According to r2SCAN+rVV10 with HSE06 band edges, a KLaTe2 (01-12)/CuGaS2 (101) heterostructure has a valence-band edge of KLaTe2 above that of CuGaS2 of -0.00402 eV and a conduction-band edge of KLaTe2 above that of CuGaS2 of -0.229 eV.

According to r2SCAN+rVV10 with HSE06 band edges, I-4 Cu2ZnSnSe4(100) on P4mm PbTiO3(100) has a valence-band edge of Cu2ZnSnSe4 above that of PbTiO3 of 0.184 eV and a conduction-band edge of Cu2ZnSnSe4 above that of PbTiO3 of -1.91 eV.

At the r2SCAN+rVV10 with HSE06 band edges level, a ZnO (11-20)/HfS3 (001) heterostructure shows a valence-band edge of ZnO above that of HfS3 of 0.241 eV and a conduction-band edge of ZnO above that of HfS3 of 0.825 eV.

In the lab, the interface of SiO2 with ZnS shows a valence band offset of 2.8 eV (ZnS's edge is the higher, (111) face). At the r2SCAN+rVV10 with HSE06 band edges level, a cubic ZnS (110)/trigonal SiO2 (10-10) heterostructure shows a valence-band edge of ZnS above that of SiO2 of 2.48 eV and a conduction-band edge of ZnS above that of SiO2 of -1.99 eV.